Computed values

Formula	Symmetry	Functional	Result
NiZn2Al	Pmmn	r2SCAN	colour CIELAB (L*) 80; colour CIELAB (a*) -2; colour CIELAB (b*) -4; colour CIELAB (C*) 4
Tl2TiW3O12	R-3m	r2SCAN	mean Bader basin volume (Tl) 32.9 Å³; mean Bader basin volume (Ti) 6.8 Å³; mean Bader basin volume (W) 8.5 Å³; mean Bader basin volume (O) 14.1 Å³
La$_{2}$Au$_{4}$ZnAl$_{3}$	P$\bar{4}$m2	r2SCAN	states at the Fermi level per eV per atom of its element (La 5d) 1.18; states at the Fermi level per eV per atom of its element (La 4f) 0.093; states at the Fermi level per eV per atom of its element (Au 5d) 0.11; states at the Fermi level per eV per atom of its element (Zn 3d) 0.010; states at the Fermi level per eV per atom of its element (Al 3p) 0.58
HgS$_{2}$O$_{7}$	P2$_{1}$/c	r2SCAN	calculated least direct gap 3.44 eV; calculated band gap with spin-orbit coupling 3.33 eV